Simulation summary

optB86b-vdW run on Be4SO3 in Amm2, -2% biaxial strain in the (001) plane finished: energy difference ΔE with respect to the unstrained lattice = 7.790 meV atom⁻¹, average in-plane stress (tensile positive) = -6.866 GPa
DFT (LDA) run on hexagonal AlHNaP in P63mc, No. 186 finished: average volume per atom = 17 Å³ per atom
DFT-HSE06 run on rhombohedral perovskite lanthanum aluminium oxide finished: heat of formation = -3.4 eV per atom; vs measured: formation enthalpy -1801.6 kJ/mol (perovskite, 298 K)
DFT-r2SCAN run on tetragonal vanadium digermanide in I4/mmm, No. 139 finished: density of states N(E) averaged over approximately E_F ± 0.2 eV = 0.408 states/eV per atom, Fermi-surface average of v_F = 5.188 10⁵ m/s